compound, system, theory, remark, result
4H-SiC, "chlorine substituting for carbon, on the 2b site with 4 Si neighbours at a mean 1.88 Å", DFT-r2SCAN, this charge state isn't settled, "shortest Cl–Si bond length, q = +2 2.26 Å; Cl dopant offset from the lattice site at q = +2 0.01 Å; shortest Cl–Si bond length, q = 0 2.26 Å; Cl dopant offset from the lattice site at q = 0 0.02 Å; shortest Cl–Si bond length, q = -1 2.20 Å; Cl dopant offset from the lattice site at q = -1 0.01 Å"
sinoite (Si2ON2), chlorine substituting for oxygen, DD-RSH-CAM, -, "shortest Cl–Si bond length, q = +1 2.17 Å; Cl dopant offset from the lattice site at q = +1 0.63 Å; shortest Cl–Si bond length, q = -1 2.45 Å; Cl dopant offset from the lattice site at q = -1 1.92 Å"